Simulation summary

| Compound | Space group | Functional | Result |
|---|---|---|---|
| Ag₃Ru₄Te₈Cl₃ | #31 | r²SCAN | net magnetic moment μ 0.00 μB/atom |
| TlScZr₃Ti₄O₁₆ | #1 | r2SCANh | total (electronic + ionic) dielectric constant 14.6 |